Computed values

With DFT-r2SCAN, we obtain for Fe2RuH6 (I4/mmm) a net moment of 0.00 μB per atom. With DFT-PBE, we obtain for Li2CdSiO4 (Pmn21) a density of 3.98 g/cm³, an energy above competing phases of -34 meV/atom and a cohesive energy of 4.81 eV/atom. Calculations on CaNi₂Pb (#99) with DFT-r2SCAN (remark: the magnetic order is undecided) yield a largest atomic moment of 0.90 μB, a magnetisation of 0.18 T, a size of the spin polarisation at Fermi level of 50 % and a lead of parallel spins over the best other order of 0.0 meV per magnetic atom. With DFT-HSE06, we obtain for CaLuAlO4 (I4mm) a theoretical least direct gap of 6.15 eV. Calculations on BaCuSF (P4/nmm) with DD-r2SCANH with spin-orbit coupling yield an excess of the least direct gap over the band gap by DD-r2SCANH of 0.00 eV. Calculations on Bi₂Cl₃GaTe₃ (#148) with r2SCAN+rVV10 yield a net moment of 0.00 μB per atom. Calculations on Cs₃CuO₃ (#176) with r2SCAN+rVV10 yield a largest atomic moment of 0.76 μB, a magnetisation of 0.00 T and a lead of parallel spins over the best other order of -1.4 meV per magnetic atom. Calculations on CaPt (#221) with DFT-r2SCAN yield a density of 9.39 g/cm³, an energy above competing phases of 50 meV/atom, a cohesive energy of 4.80 eV/atom and a states at Fermi level of 0.24 per eV per atom.